Calculated properties

DFT (r2SCAN) predicts that SiGeO4 (C2221, no. 20) (remark: doubtful: it includes the strain energy of another functional's geometry) has a mixing energy relative to SiO2 and GeO2 in the P41212 structure of 13.14 meV atom⁻¹.